Calculated properties

1. NaSiNS (space group Pca21), (010) surface: r2SCAN surface energy per unit area 0.17 J m⁻²
2. Cd2 Pd5 Th1 (space group P4/mmm), (114) facet: RPBE surface energy per unit area 0.89 J m⁻²
3. Hf12 N13 (space group I4/m), (130) facet: r2SCAN surface energy per unit area 1.80 J m⁻²
4. In1 K2 Nb1 O5 (space group Ima2), (201) facet: r2SCAN (remark: perhaps lowered by a distortion) surface energy per unit area 0.63 J m⁻²
5. Na1 O6 Sb1 Sr3 (space group R3̄c), (101̄0) facet: r2SCAN+rVV10 surface energy per unit area 1.46 J m⁻²
6. Zr3Nb2Ga3B (space group P63/mcm), (0001) surface: r2SCAN surface energy per unit area 2.15 J m⁻²
7. Ca1 O4 Sc2 (space group Fd3̄m), (311) facet: PBEsol surface energy per unit area 1.28 J m⁻²
8. As4 Ge2 Pt1 Sn1 (space group I4̄2m), (114) facet: r2SCAN+rVV10 surface energy per unit area 0.53 J m⁻²
9. ordered In₀.₇₅Ga₀.₂₅P (space group P4̄m2), (100) facet: r2SCAN+rVV10 surface energy per unit area 0.87 J m⁻²
10. Ag1 Bi3 (space group Imm2), (021) facet: r2SCAN+rVV10 surface energy per unit area 0.48 J m⁻²
11. Al2 B1 In1 O6 (space group Pnma), (121) facet: r2SCAN surface energy per unit area 1.52 J m⁻²
12. Ni6 Pd1 Si1 (space group P4/mmm), (100) facet: r2SCAN surface energy per unit area 2.22 J m⁻²
13. B1 La7 O48 Sb8 Ti8 (space group P3), (112̄0) facet: r2SCAN surface energy per unit area 1.15 J m⁻²
14. Nb3 Rh1 (space group P4/mmm), (211) facet: r2SCAN surface energy per unit area 2.44 J m⁻²
15. wurtzite BeTe (space group P6₃mc), (112̄0) facet: r2SCAN+rVV10 surface energy per unit area 0.54 J m⁻²
16. full-Heusler Fe₂TiGe (space group Fm3̄m), (100) facet, spin-unpolarized: r2SCAN (remark: may be polar) surface energy per unit area 3.21 J m⁻²
17. Rb2LiTaO4 (space group C2221), (111) surface: r2SCAN surface energy per unit area 0.23 J m⁻²
18. ordered CdTe₀.₇₅S₀.₂₅ (space group Pmm2), (010) facet: r2SCAN+rVV10 surface energy per unit area 0.39 J m⁻²
19. Ir8 K15 O30 Sc7 (space group Cm), (101̄) facet: r2SCAN (remark: may be polar) surface energy per unit area 1.06 J m⁻²
20. Ag3 Pd1 (space group I4/mmm), (112) facet: r2SCAN surface energy per unit area 1.04 J m⁻²
21. Se2 Ta3 (space group I4/mmm), (001) facet: r2SCAN+D4 surface energy per unit area 0.18 J m⁻²
22. Ni2 U1 Zn3 (space group Imm2), (101) facet: r2SCAN surface energy per unit area 1.34 J m⁻²
23. Ge2 Sn1 (space group I4₁/amd), (001) facet: r2SCAN surface energy per unit area 0.87 J m⁻²
24. In2 Mg1 N4 Sn1 (space group Pmn2₁), (120) facet: r2SCAN+rVV10 surface energy per unit area 1.77 J m⁻²
25. Hf1 Se3 Sn1 (space group Pnma), (103) facet: r2SCAN+rVV10 surface energy per unit area 0.25 J m⁻²
26. Al4 Cu1 Pt1 (space group P4/mmm), (101) facet: r2SCAN surface energy per unit area 1.38 J m⁻²
27. RuAl3Ge2 (space group Pbcn), (110) surface: r2SCAN surface energy per unit area 1.21 J m⁻²
28. ordered Ba₀.₅Sr₀.₅SbO₃ (space group R3), (112̄3) facet: r2SCAN surface energy per unit area 0.31 J m⁻²
29. Ni9 O12 Rh2 (space group C2/m), (110) facet: r2SCAN+U surface energy per unit area 1.87 J m⁻²
30. Ni3Zn2Si (space group P4/mmm), (102) surface, no spin: r2SCAN surface energy per unit area 1.64 J m⁻²
31. As2 Cs24 Sn7 Te23 (space group P1), (111̄) facet: r2SCAN surface energy per unit area 0.18 J m⁻²
32. ordered WTe₀.₅Se₁.₅ (space group P6̄m2), (101̄6) facet: r2SCAN+rVV10 (remark: may be polar) surface energy per unit area 1.06 J m⁻²